Simulation summary

According to MACE-MPA-0 (machine-learned potential), the Mg6SSe5 (010) surface (C2/m) (5.7 Å thick) has a γ_surf of 0.6 J/m2.

According to HISS, the La3Ti2N6 (101) surface (I4/mmm) (11.6 Å thick) (remark: doubtful: it includes the strain energy of another functional's geometry) has a γ_surf of 1.3 J/m2.